Calculated properties

Q: What does RPBE on r2SCAN+rVV10 geometries give for a short-circuited Pt(111)/wurtzite AlN(0001)/Pt(111) capacitor (8 cation planes thick, fcc Pt strained to fit the film, abrupt single-domain model, with 1 N removed and 1 O added for each outermost cation at its top interface, polarized away from the top interface) (remark: not checked against measurements; an electrode reconstructed)?
A: The Ez in the film (+z along the out-of-plane polarization) is 3.5 MV/cm.

Q: What does r2SCAN+rVV10 give for the etch step *GeF + HF(g) → *GeF-F + H (on 1 O) (HF splitting its H-F bond) on fluorinated rutile GeO2(110) with 5.6 terminal and 5.6 bridging F per nm² (supercell cross-section 1.07 nm²) (remark: other bonds change too; sensitive to the slab's thickness)?
A: The ΔZPE‡ (relative to the adsorbed state) is -0.02 eV, the transition-state ZPVE relative to that of the separated reactants is 0.03 eV and the ZPE(product) − ZPE(separated reactants) is 0.12 eV.